Calculated properties

We ran r2SCAN-D4/SMD//B3LYP-D4 with no outer waters on the aqueous conversion of [Pb(C3H4N2)2(H2O)4]²⁺ (distorted pentagonal pyramidal, singlet, ligand bound by 2 ring N, protonated at ring N ×2) to [Pb(C3H4N2)2(H2O)3]²⁺ (square pyramidal, singlet, ligand bound by 2 ring N, protonated at ring N ×2) (balanced by liquid water; ligand, in any protonation state: pyrazole) (remark: not checked against measurements) and found that its standard Gibbs energy change at 25 °C is -9.8 kJ/mol.